Calculated properties

the second transition state in the aqueous oxidation of the In-N bond of In(OH)2(H2O)-NH2 (a cluster model of InN) by H2O2, 3 further explicit waters, etchant at 1 mol/L, multistep oxidation; at this point: In-O forms, N-O forms, In-N breaks and O-O breaks
functional: ωB97M-V/SMD//B3LYP-D4
remark: probably too high, as this functional overestimates saddles with a long O-O bond
intrinsic atomic orbital partial charge on the central indium atom: 1.58 e
q_IAO(leaving N): -0.71 e
Wiberg bond order (WBO) of the forming indium–oxygen bond: 0.23